At the r2SCAN shifted to the HSE06 gap level, CmHPo [P-6m2] shows a refractive index n (λ → ∞) of 3.18, an electronic part of the relative permittivity (εel) of 10.1, an index of refraction at 589 nm of 3.68, a long-wavelength Δn of 0.204, a 589 nm birefringence of 0.231 and an optical absorption edge at 1 μm⁻¹ (direct transitions only) of 2.35 eV.